At the r2SCAN ΔSCF on r2SCAN+rVV10 geometries level, an S atom (bonded to H and C, and to 2 W of the surface) of intact adsorbed BuSH on adsorbate-free W (110) facet (surface coverage 0.88 nm⁻²) (remark: its lab check passed, but had no case like this; at best metastable, as a reacted form is lower) shows a S 2p3/2 core-level binding energy (CLBE, Fermi-level reference, aligned to one measured peak) of 164.08 eV.